1. Cu2Te3 (P21/m), no spin: r2SCAN+rVV10 volume per atom 25.1 A^3/atom
2. tetragonal FeMn(100) surface (P4/nmm, tetragonal): r²SCAN WF 3.69 eV
3. tetragonal BaCl2 (P4_2/mnm, tetragonal): a fit to the RPA's screening (on r2SCAN's bands) inverse screening length 1.20 Å⁻¹
4. tetragonal CaI2 (P4_2/mnm, tetragonal): r²SCAN net spin moment 0.00 μ_B/atom
5. monoclinic ZrRhTe4 (C2/m, monoclinic): r2SCAN+rVV10 density ρ 6.95 g cm⁻³, energy relative to competing phases 37 meV/atom, cohesion energy 4.37 eV atom⁻¹, DOS(EF) 0.32 per eV per atom
6. NbCoC (P4/nmm), double counting: fixed, bands: pbesol, kelvin: 600: PBEsol+DMFT at 600 K with a fixed double counting spectral weight on magnetic ions normalised to the total at the poorer edge of the DMFT energy gap, assigned 0 if there is no gap or a broad band sets it 0.00 %
7. trigonal Co3TeO5 (P3_121, trigonal): r2SCAN+U+rVV10 (remark: the magnetic order is undecided) net spin moment 0.11 μ_B/atom
8. Y2CrO6 (P-1): r²SCAN volume per atom 12.6 A^3/atom
9. monoclinic AgC2Sb (Cc, monoclinic): r2SCAN+rVV10 density ρ 6.25 g cm⁻³, energy relative to competing phases 61 meV/atom, cohesion energy 5.28 eV atom⁻¹, DOS(EF) 0.19 per eV per atom
10. hexagonal InMg3N3 (P6_3/mmc, hexagonal): r²SCAN computed direct band gap 1.23 eV
11. tetragonal ScMnN2 (I4_1/amd, tetragonal): r²SCAN formation energy per atom -1.34 eV atom⁻¹
12. triclinic SnBaSb2S6 (P-1, triclinic): r²SCAN volume per atom 27.9 A^3/atom